[PBE] B2 O6 Si1 Sr1 (space group C2/c): theoretical electronic band gap = 5.13 eV
[r2SCAN+rVV10] Sr4Cu5O10 (space group P-1): theoretical electronic band gap = 0.45 eV
[HSE06] Li2ZnSi4 (space group I-4): theoretical electronic band gap = 0.56 eV
[PBE] protactinium manganese phosphide (PaMn2P2) (space group Pnma): theoretical electronic band gap = 0.00 eV
[HSE06 with spin-orbit coupling] half-Heusler LiMgBi: theoretical electronic band gap = 0.48 eV; vs experiment: band gap = 0.4 eV (antifluorite type)
[HSE06] thallium platinum sulfide (Tl2Pt3S4) (space group Immm): theoretical electronic band gap = 0.85 eV
[HSE06] Cs2NaHoS3 (space group C2/m) (remark: 4f levels left out): theoretical electronic band gap = 3.51 eV
[PBE] BaB2O3F2 (space group P3): theoretical electronic band gap = 6.46 eV
[r2SCAN] CoPd intermetallic (space group Pm-3m): theoretical electronic band gap = 0.00 eV; vs experiment: Pd0.5Co0.5 (alloy): band gap = 0 eV (metallic, no gap)
[r2SCAN] half-Heusler LiAlSn: theoretical electronic band gap = 0.34 eV
[r2SCAN] cesium scandium oxide (CsScO2) (space group Fd-3m): theoretical electronic band gap = 3.73 eV
[HSE06] lithium chromium molybdenum sulfide (Li2CrMoS4) (space group P2/m): theoretical electronic band gap = 1.83 eV
[r2SCAN] sodium manganese aluminum hydride (Na2MnAlH6) (space group Fm-3m), spin-paired calculation: theoretical electronic band gap = 0.66 eV
[r2SCAN] MgV8O9 (space group C2/m): theoretical electronic band gap = 1.66 eV
[r2SCAN0] rubidium magnesium aluminum fluoride (RbMgAlF6) (space group F-43m): theoretical electronic band gap = 11.19 eV
[DD-r2SCANH with spin-orbit coupling] Br1 Cl2 La2 (space group C2/m): theoretical electronic band gap = 0.96 eV